DFT results

1. Bi3O2Se3 [I4/mmm], (100) surface, ending in Bi3O2Se3 over Bi3O2Se3: r2SCAN+rVV10 surface energy per unit area 0.63 J m⁻²
2. B2 Co3 Zr1 [#191], (10-10) surface plane, B-terminated, with 2 Co beneath and, on the other side, ZrCo-terminated, with B beneath: DFT-r2SCAN average surface energy 2.69 J m⁻², average isotropic surface stress (positive = tensile) 1.9 N/m
3. CuAl2AsSe2 [I-4m2], (116) surface, ending in CuAl2AsSe2 over CuAl2AsSe2, from the bulk band edges: DFT-r2SCAN CBM depth below vacuum 3.90 eV
4. ZnSn0.125Ge0.875As2 [#122], randomly substituted solid solution: r2SCAN+rVV10 average Sn–As nearest-neighbor distance 2.58 angstrom, average Ge–As nearest-neighbor distance 2.44 angstrom
5. cubic gallium(III) antimonide, V_{Sb}-Ga_{Sb} pair: DFT-HSE06 (remark: Ga_Sb–v_Sb can rearrange into a lower defect; v_Sb can rearrange into a lower defect) pairing energy (Ga_{Sb}[-2] + V_{Sb}[+1] → (Ga_{Sb}–V_{Sb})[-1], positive if bound) 0.67 eV
6. Al1 Ga2 N3 [#44], N_{i} center: r2SCAN with HSE06 band edges no. of unpaired electrons for defect charge +2 1, no. of unpaired electrons for defect charge +1 2, no. of unpaired electrons for defect charge 0 1, no. of unpaired electrons for defect charge -1 0.00
7. Al5 Mg1 Rh6 [#71], (011) surface plane, terminated by a half-occupied layer of Mg, with Rh beneath: DFT-r2SCAN direction-averaged surface stress (tensile positive) 2.4 N/m
8. Bi3Al5O12 [Ia-3d], interstitial H: DD-RSH-CAM (+1/-1) charge transition level above the VBM 3.62 eV, (+1/-1) charge transition level below the CBM 1.57 eV